Computed values

Ni₂Cu in I4₁/amd, No. 141, (001) slab, 20.9 Å film by HSE -> DOS within ~0.2 eV of EF 0.213 states/eV per atom, spin polarisation in the vicinity of the Fermi level 6.90 %, maximum spin magnetic moment on a single atom 0.968 μ_B
FePt₂Ni in I-4m2, No. 119, (100) slab, 9.3 Å film by GGA-PBEsol -> DOS within ~0.2 eV of EF 1.114 states/eV per atom, spin polarisation in the vicinity of the Fermi level -44.38 %, maximum spin magnetic moment on a single atom 3.201 μ_B
TiSnSSe₃ in Cm, No. 8, two-dimensional crystal, 2 layers by rVV10 -> DOS within ~0.2 eV of EF 0.254 states/eV per atom
Au₄InSi in P-1, No. 2, (100) slab, 13.4 Å film by GGA-PBEsol (remark: doubtful: the cells may differ in a second way, such as a distortion that only some of them made, so their differences needn't come from the stated change) -> DOS within ~0.2 eV of EF 0.332 states/eV per atom